crystal  space group  case  method  remark  highest Γ-point phonon frequency [1/cm]
ThTe$_{2}$I$_{2}$  -  2D sheet  DFT-PBEsol  without LO-TO splitting  205
ScAlO3  I4/mcm  -  SevenNet-l3i5 (machine-learned potential)  without LO-TO splitting  857
BSb  -  sheet, +1% biaxial strain in its plane  DFT-PBEsol  without LO-TO splitting  689
Ge$_{3}$As$_{4}$  I$\bar{4}$3d  -0.8% biaxial strain in the (001) plane  DFT-PBEsol  without LO-TO splitting  262